zirconium molybdate (C2/m, No. 12) was studied in r²SCAN (remark: doubtful: it includes the strain energy of another functional's geometry), where its formation energy equals -2.53 eV/atom.
Within PET-MAD-S 1.6 (machine-learned potential), BiCu<sub>5</sub> (C2/m, No. 12) is found to have a formation energy of 0.23 eV/atom.
Within WC, TaSnZrSe<sub>4</sub>Te<sub>2</sub> (Cm, No. 8) (remark: doubtful: it includes the strain energy of another functional's geometry) is found to have a formation energy of -0.68 eV/atom.
Within GGA-PBEsol, ZrBaAs<sub>2</sub>O<sub>8</sub> (P-3, No. 147) is found to have a formation energy of -2.24 eV/atom.
Within r²SCAN, In3Ga5P2As6 (R3m) is found to have a formation energy of -0.39 eV/atom.
PtPd<sub>3</sub>Sr<sub>4</sub>As<sub>4</sub> (C2, No. 5) was studied in GGA-PBEsol, where its formation energy equals -0.99 eV/atom.
AgScS<sub>2</sub> (P3m1, No. 156) was studied in DFT-LDA, where its formation energy equals -1.33 eV/atom.
zirconium mononitride (P-62m, No. 189) was studied in LAK (remark: doubtful: it includes the strain energy of another functional's geometry), where its formation energy equals -1.55 eV/atom. As measured, ZrN (Fm-3m) has a formation enthalpy of -87 kcal/mol (298 K).
PtRuMoTa (Ama2, No. 40) was studied in r²SCAN, where its formation energy equals -0.20 eV/atom.
Within optB86b-vdW, VPb<sub>2</sub>O<sub>4</sub> (I4/mmm, No. 139) is found to have a formation energy of -1.85 eV/atom.
Within optPBE-vdW, Ti2AlSiGe (Imm2) is found to have a formation energy of -0.45 eV/atom.
ordered Sn<sub>0.6</sub>Si<sub>0.4</sub> (I4<sub>1</sub>/amd, No. 141) was studied in optB88-vdW, where its formation energy equals 0.18 eV/atom.
BaTaP2 (R-3m) was studied in r²SCAN, where its formation energy equals -0.92 eV/atom.
BaSeWO<sub>6</sub> (P3, No. 143) was studied in MS0, where its formation energy equals -2.09 eV/atom.
Within r²SCAN, FeMnCo<sub>2</sub>Sc<sub>2</sub>Ge<sub>4</sub> (C222, No. 21) (remark: not the ground state) is found to have a formation energy of -0.43 eV/atom.
WSc<sub>5</sub>YO<sub>12</sub> (P1, No. 1) was studied in r²SCAN, where its formation energy equals -3.58 eV/atom.